Computed values

## SnCu, (10-10) film, ca. 11 Å thick, outermost tin exchanged for platinum
PBE results
calculated band gap: 0.00 eV